Calculated properties

Compound & Space group & System & Theory & Remark & Result \\
\hline
indium gallium zinc oxide & R3m, No. 160 & Cr substituting for In, ordered model, q = 0, 3 unpaired e⁻, orientational average & r2SCAN + T-matrix and Boltzmann transport & this method missed its lab check; leaves out scattering by the defect's spin or reorientation; the real, disordered material conducts heat much less well & κ$_{ph}$ (T = 300 K, n$_{def}$ = 1 × 10¹⁷ cm⁻³) 24.8 W/m·K; lattice thermal conductivity at 300 K for a defect concentration of 1 × 10¹⁸ cm⁻³ 24.7 W/m·K; k$_{L}$ (300 K, defect conc. 1e19 cm⁻³) 24.6 W/m·K; κ$_{L}$ at 300 K with 1 × 10²⁰ defects/cm³ 23.3 W/m·K; lattice thermal conductivity (LTC) with 1 × 10^21 defects/cm^3 at T = 300 K 17.5 W/m·K \\
wurtzite ZnO & P63mc & In on Zn's site, charge +1, no free-carrier scattering, 1e20 defects/cm³ & PBEsol (partly with r2SCAN force constants) + T-matrix and Boltzmann transport & the same calculation in r2SCAN missed its lab check on dopants that give free carriers; the defect's scattering is probably a little low & lattice thermal conductivity perpendicular to the c axis at 300 K 35.1 W/m·K; lattice thermal conductivity along the c axis at 300 K 37.3 W/m·K \\